Computed values

Crystal  Space group  Theory  N_3d(E$_F$) of Sc in states/(eV·Sc atom)  N_3d(E$_F$) of Cu in states/(eV·Cu atom)  N_3p(E$_F$) of Al in states/(eV·Al atom)
Sc$_2$CuAl$_9$  P4/mmm, tetragonal  DFT-r2SCAN  0.44  0.13  0.19